First-principles data

| Formula | Symmetry | Theory | Remark | Result |
|---|---|---|---|---|
| orthorhombic V$_4$Sb$_5$ | Pmma | r2SCAN+rVV10 | - | density 6.80 g/cm³; cohesive energy 3.94 eV/atom; states at Fermi level 0.286 per eV per atom |
| rhombohedral ZnInSbTe(0001) surface | R3m | r2SCAN+rVV10 | - | surface energy 0.27 J/m2 |
| monoclinic Sr$_2$Sc$_2$Se$_5$ | C2/c | r²SCAN | - | calculated least direct gap 2.48 eV |
| triclinic Mn$_2$Fe$_5$(010) surface | P-1 | r²SCAN | - | surface energy 2.12 J/m2 |
| tetragonal ZnCoS$_2$ | I-42d | r2SCAN+rVV10 | - | largest atomic moment 2.24 μB; magnetisation 0.00 T; lead of parallel spins over the best other order -120.3 meV per magnetic atom |
| orthorhombic Y$_2$Th$_2$Cr$_8$Al$_5$GeC$_6$ | Amm2 | r²SCAN | the magnetic order is undecided | largest atomic moment 1.80 μB; magnetisation 0.01 T; size of the spin polarisation at Fermi level 23 %; lead of parallel spins over the best other order -130 meV per magnetic atom |
| monoclinic LiNi$_2$Ga$_3$O$_7$ | C2/m | r2SCAN+U | - | bulk modulus 92 GPa |
| tetragonal NbFe$_2$Rh$_3$ | P4/mmm | r²SCAN | - | density 10.42 g/cm³; energy above competing phases 26 meV/atom; cohesive energy 5.71 eV/atom; states at Fermi level 0.57 per eV per atom |